a-InGaZnO4, O atom (bonded to 1 In, 1 Ga and 2 Zn; 2.89 Å from the defect) at interstitial H (charge -1; as a hydroxyl; nearest metals Ga at 2.4 Å, Ga at 2.5 Å, Ga at 2.7 Å, In at 2.8 Å and Ga at 2.9 Å); LAK on r2SCAN geometries (remark: such values missed their lab check; a learned potential made the glass; it may ionize in a larger cell; metals trap two of the electrons, and in HSE06 such forms are almost never as stable as charge +1); ¹⁷O quadrupolar coupling constant C_Q -2.68 MHz